crystal  space group  theory  formation energy [eV per atom]
Mn3FeBeB3  Pm  r2SCAN  -0.33